DFT results

## Cs2PtF6 in P-3m1, no. 164, Sr at the Cs position, 25% Sr doping
PBE0 results
calculated gap between the highest occupied and lowest unoccupied levels: 3.946 eV
total spin moment per cell: 1 Bohr magnetons
max. atomic spin moment m_s: 0.543 Bohr magnetons

## CaPdBN in P4/nmm, no. 129
SOGGA results
calculated gap between the highest occupied and lowest unoccupied levels: 0.000 eV

## In5Ga2As3Sb4 in Cm, no. 8, Zn at the Ga position (next to 1 As and 3 Sb), substituted fraction x = 1/6
HSE06 results
calculated gap between the highest occupied and lowest unoccupied levels: 0.000 eV

## CaRuO4 in I4_1, no. 80, neutral Ca vacancy, 24-site supercell
HISS results
calculated gap between the highest occupied and lowest unoccupied levels: 0.139 eV
total spin moment per cell: 0.000 Bohr magnetons
max. atomic spin moment m_s: 0.980 Bohr magnetons

## hexagonal GaTe in P6_3/mmc, no. 194, Si at the Te position, 25% Si doping
EV93 results
calculated gap between the highest occupied and lowest unoccupied levels: 0.025 eV

## trirutile NiTa2O6, Ru at the Ni position, substituted fraction x = 1/4
HSE06 results
calculated gap between the highest occupied and lowest unoccupied levels: 2.173 eV
total spin moment per cell: 6 Bohr magnetons
max. atomic spin moment m_s: 1.761 Bohr magnetons

## post-perovskite MgGeO3 in Cmcm, no. 63, P at the Mg position, substituted fraction x = 1/6
HSE06 results
calculated gap between the highest occupied and lowest unoccupied levels: 1.223 eV
total spin moment per cell: 1 Bohr magnetons
max. atomic spin moment m_s: 0.367 Bohr magnetons

## In2Al2AsSb3 in Pm, no. 6, neutral In vacancy (next to 4 Sb), 32-site supercell
PBEsol results
calculated gap between the highest occupied and lowest unoccupied levels: 0.000 eV